DFT results

According to r2SCAN ΔSCF on r2SCAN+rVV10 geometries, a surface W atom (bonded to 10 W, and to Cl of the adsorbate; level with the adsorbate-free surface's top heavy atom; one of 4 alike) beside reacted BCl3 (split into BCl (on W) and 2 × Cl (on W)) on adsorbate-free W(110) (at a coverage of 0.88/nm²) (remark: its lab check passed, but had no case like this; other products may be lower) has a W 4f7/2 core-level binding energy relative to EF (calibrated against one experimental peak) of 31.21 eV, a XPS chemical shift of W 4f7/2 from the substrate component of -0.18 eV, an initial-state contribution to the W 4f7/2 core-level shift relative to the substrate peak of -0.02 eV and a final-state relaxation term in BE(W 4f7/2) − BE(substrate W 4f7/2) of -0.16 eV. According to r2SCAN with semicore states, the 99 O atoms in amorphous In-Ga-Zn oxide (In:Ga:Zn = 2:1:1) (defect-free, quenched sample 5) (remark: such values missed their lab check; a learned potential made the glass) has a mean absolute ¹⁷O NQCC (C_Q) over all O nuclei of 3.79 MHz, a magnitude of the ¹⁷O quadrupole coupling constant C_Q averaged over the 56 atoms with 3 metal nearest neighbors of 4.79 MHz and a magnitude of the ¹⁷O quadrupole coupling constant C_Q averaged over the 42 atoms with 4 metal nearest neighbors of 2.41 MHz. At the scalar-relativistic ωB97M-V level, the isolated neutral Ga–Re diatomic system (lowest electronic state found, classical scattering, repulsive part of the potential, vs. center-of-mass energy) (remark: not checked against measurements) shows a cross section for momentum transfer at an energy of 100 eV of 4.54 Å², a cross section for momentum transfer at an energy of 300 eV of 2.89 Å², a cross section for momentum transfer at an energy of 1000 eV of 1.65 Å² and a cross section for momentum transfer at an energy of 3000 eV of 0.931 Å². At the one-shot HSE06 on r2SCAN+rVV10 orbitals and geometries level, an unsupported 6-cation-layer ZrO2 (001) slab cleaved from the monoclinic P21/c phase (double-sided NH3 adsorption, 2 per side per 27 Å² cell) (remark: not checked against measurements) shows an E_surf (mean of both faces, relative to the crystal and free NH3 at 0 K) of 0.49 J/m², a total energy referenced to the bulk monoclinic (P21/c) crystal and isolated NH3 molecules at T = 0 K of 137.4 meV per cation and an average adsorption energy E_ads per NH3 molecule, referenced to the clean slab (negative if favourable) of -0.824 eV. According to rev-vdW-DF2, CH3CNHCH3 adsorbed on Ni/Si-terminated NiSi(111) has a shortest interfacial C–Si bond, adsorbate C to surface Si of 1.95 Å, a shortest interfacial N–Si bond, adsorbate N to surface Si of 1.99 Å, a r(C–C) within the adsorbate of 1.52 Å and a largest C-N bond length inside the adsorbate of 1.53 Å. At the RPBE//r2SCAN+rVV10 level, the etch step (*Ge)2(*SiCl)SiCl + Cl2(g) → (*Ge)2SiCl2 + *SiCl2 (Cl2 breaking the Si-Si dimer bond; Ge in place of two of the site's Si neighbours) on Si(100)-(2×1):Cl with one Cl on each dimer atom (periodic surface cell, 1.18 nm² in area) (remark: not checked against measurements) shows an adsorption energy of the unreacted molecule (negative = exothermic) of 0.11 eV and a reaction energy relative to the separated reactants of -0.02 eV. According to DFT-r2SCAN, a recoil event initiated on the silicon sublattice of Si3N4 (β-Si3N4 structure, supercell of 182 atoms at 0 K, struck atom bound to 4 N and launched with 74 eV at approx. 3° to [-1010], 55° from the vector to a bonded atom, N at forward distance 3.2 Å and lateral offset 0.9 Å, one simulation) (remark: not checked against measurements) has a max. PE over trajectory frames (perfect lattice taken as zero) of 55.09 eV. At the PBE0-D3(BJ)//ωB97X-D3(BJ) level, the gas-phase dissociative electron attachment e⁻ + ZrEt → Zr + C2H5⁻ (remark: not checked against measurements; a ground state's spin is unsure; an atom's spin-orbit lowering may be too small) shows a thermochemical threshold at 0 K of 2.87 eV.